Calculated properties

compound; symmetry; case; method; remark; result
Ca4FeNi2C5; C2/m; +1.5% biaxial strain in the (001) plane; GGA-PBEsol; not the ground state; "average DOS within approximately ±0.4 eV of the Fermi level 0.435 states/eV per atom; spin polarization near EF -49.84 %; maximum site-projected spin moment 1.694 μB; E_strain 2.053 meV atom⁻¹; mean in-plane stress (negative in compression) 1.512 GPa"
HfIr6Sn; Amm2; -; GGA-PBEsol; -; "average DOS within approximately ±0.4 eV of the Fermi level 0.762 states/eV per atom; E − E(P4/mmm ordering) 11.21 meV atom⁻¹"